| Compound | Symmetry | Method | Remark | Result |
|---|---|---|---|---|
| F2O4TeZr | P1, no. 1 | r²SCAN | - | formation energy per atom -2.4 eV atom⁻¹ |
| CuLa2O6Ru | P2_1/m, no. 11 | r²SCAN | the magnetic order is undecided | magnetic moment 0.0 Bohr magnetons per atom |
| ordered Cs0.25Rb0.5K0.25S | P3m1, no. 156 | r2SCAN+rVV10 | - | magnetic moment 0.0 Bohr magnetons per atom |
| LaRh4Sb12 | Im-3, no. 204 | r²SCAN | - | crystal density 8.06 g/cm3; formation energy with respect to competing phases 86 meV/atom; cohesive energy Ec 3.80 eV atom⁻¹; density of states at the Fermi level 0.71 per eV per atom |
| Ni5Sr | P6/mmm, no. 191 | r²SCAN | - | lowest intraband plasma frequency over all polarization directions 3.98 eV; maximum plasma frequency over all directions 4.41 eV; vF (rms) 3.19 10⁵ m/s; bulk resistivity times mean free path, ρ0λ 11.3 10⁻¹⁶ Ω m²; ρλ figure of merit along the optimum axis 9.7 10⁻¹⁶ Ω m²; worst-axis ρλ product 12.3 10⁻¹⁶ Ω m² |
| Be8Fe4Sc | I4/mmm, no. 139 | r²SCAN | - | magnetic moment 0.0 Bohr magnetons per atom |
| BrFSe | P2_1, no. 4 | r2SCAN+D4 | - | magnetic moment 0.0 Bohr magnetons per atom |
| CsK2Cd3As3 | P-62m | HSEsol | - | calculated smallest direct gap 0.48 eV; crystal density 4.56 g/cm3; formation energy with respect to competing phases 58 meV/atom |
| CaP2Sn2 | P6_3/mmc, no. 194 | optB86b-vdW | - | formation energy per atom -0.5 eV atom⁻¹ |
| CaRb2S4Si | I-42m, no. 121 | r2SCAN+rVV10 | - | crystal density 2.88 g/cm3; formation energy with respect to competing phases 99 meV/atom; cohesive energy Ec 4.14 eV atom⁻¹ |
| Sm3Ru | Pnma | GGA-PBE | - | shear elastic modulus 20.3 GPa; E 54 GPa |
| TiHg | P4/mmm | r²SCAN | - | B0 115 GPa |